Simulation summary

rhombohedral PbZnSSe [R3m] by rev-vdW-DF2 -> computed smallest direct gap 1.071 eV
tetragonal Ba2Y2O4IBr [P4mm], cell parameters taken from Sr2Y2O4IBr by HSE06 hybrid DFT -> computed smallest direct gap 4.008 eV
trigonal Cd3Be3S2Se4 [P3m1] by SevenNet-0 (machine-learned potential) -> formation energy -0.6 eV/atom
GdPdGa [P-62m] by LDA+U -> density of states within about 0.2 eV of the Fermi level 0.654 states/eV per atom, spin polarisation near the Fermi level 4.46 %, largest spin moment on one atom 6.947 μB
tetragonal Pb2SnTi3O9 [P4/mmm], 4 GPa by HSE06 hybrid DFT -> computed band gap 2.3 eV
monoclinic C2P2O6S2 [C2/c], 6 GPa by HSE06+D3(BJ) -> volume 12 Å³/atom
rhombohedral MgCr3VSe8 [R3m], cell parameters taken from MgCr3VS8 by r2SCAN meta-GGA -> net magnetic moment 0.7 μB/atom
monoclinic SrCaFeN2 [C2/m], -2.25% uniaxial strain parallel to [100] by DFT (PBEsol) -> computed band gap 0.4 eV
tetragonal Na2AgPS4 [I-4], cell parameters taken from Na2AgAsS4 by B1WC -> computed band gap 2.8 eV
tetragonal CdGeS2 [P4/mmm], cell parameters taken from MgGeS2 by PET-OMat-S (machine-learned potential) -> bulk modulus 91 GPa
SnPt2SSe5 [P3m1] by r2SCAN+D3(BJ) -> lattice constant a 3.731 Å, lattice constant c 16.70 Å, density 7.722 g/cm³, mean distance to the nearest neighbour 2.550 Å, shortest distance from Sn to its first shell of neighbours 2.597 Å, longest distance from Sn to its first shell of neighbours 2.684 Å
orthorhombic zinc metasilicate [Ibam] by r2SCAN meta-GGA (remark: doubtful: a label or description may not fit the structure that was computed) -> static dielectric constant 5
tetragonal KF5 [I41/amd] by DFT (PBEsol) -> volume 15 Å³/atom
tetragonal Rb3NiO2 [P42/mnm], +1.5% uniaxial strain parallel to [110] by r2SCAN meta-GGA -> net magnetic moment 0.2 μB/atom
anatase titania, [001], [110] shear strain component = +1.5% by GFN1-xTB (tight binding) (remark: doubtful) -> mean electron effective mass 1.07 m_e; vs measured: unstrained TiO2 (anatase, I41/amd): electron mass 1 m_e (approximate)
rhombohedral EuCa6 [R-3] by DFT (PBEsol) -> volume 40 Å³/atom